Simulation summary

We ran DFT (PBEsol) on In<sub>4</sub>Ag<sub>2</sub>RhBa (space group R-3m) and found that its lowest optical phonon at the zone centre (negative if imaginary) is 50.64 cm⁻¹.